First-principles data

Task: estimate the DFT (PBEsol) result for Fe2SiGe7As3P5 (space group P1).
Answer: average volume per atom 17.7 Å³/atom

Q: What does HISS give for a tungsten-on-molybdenum substitution (WMo) in Mo-Al compound MoAl5 (space group P6322) (substituted fraction x = 1/6)?
A: The DOS near E_F (about ±0.4 eV) is 0.144 states/eV per atom.